Calculated properties

According to r2SCAN+rVV10, a Hf adatom on Al(110) (remark: the adatom is metastable, as it's lower once it enters or rearranges the surface) has a distance to the nearest Al atom (at its lowest site) of 2.72 Å, a height above the clean surface's outermost atom (at its lowest site) of 1.42 Å, a Bader charge (at its lowest site) of 0.29 e and a magnitude of its Hirshfeld spin moment (at its lowest site) of 0.00 μB.